First-principles data

| Formula | Space group | Case | Method | Remark | Result |
|---|---|---|---|---|---|
| CaSn2Sb2 | #164 | - | PET-OMAD-S (machine-learned potential) | - | volume per atom 31 Å³ per atom |
| In5PAs2Sb2 | #160 | biaxial ε∥ = +3%, (0001) plane | GGA-PBE | - | a 4.604 angstrom; unit-cell parameter c 53.97 angstrom; theoretical density 5.020 g/cm³; ⟨dNN⟩ 2.711 angstrom; min. As–1NN distance 2.675 angstrom; longest As–neighbour distance in the first coordination sphere 2.774 angstrom |
| sodium hexafluorobismuthate | #148 | - | GGA-PBEsol | - | calculated VBM–CBM gap 3.1 eV |
| tungsten(IV) sulfide | #194 | biaxial ε∥ = +1.6%, (0001) plane | PBE+D3(BJ) | - | εs 12 |
| ScBSe3 | #119 | biaxial ε∥ = -1.5%, (001) plane | GGA-PBE | - | strain perpendicular to the (001) plane 0.636 % |
| TaNb2VO10 | Pm | +1% uniaxial strain along [010] | PBEsol+U | doubtful: the differences between the cells may be largely numerical noise or rounding | conduction-band effective mass 1.52 m₀ |
| GaAlN2 | #156 | -2.25% strain applied along the [0001] axis | HSE06@PBE | - | calculated Eg (direct) 4.086 eV |
| α-elemental thallium | - | biaxial ε∥ = -1%, (0001) plane | GGA-PBE | doubtful: the k-mesh, or the interpolation on it, may be too coarse; without LO-TO splitting | top zone-centre optical mode 80 cm-1 |